Compound & Space group & Method & Energy relative to the Pmmm ordering [meV atom⁻¹] \\
\hline
Fe$_{2}$CoCu & P4/mmm & EAM (force field) & 6.995 \\
GeHf$_{3}$O$_{8}$ & Cmcm & MACE-MPA-0 (machine-learned potential) & -13.81 \\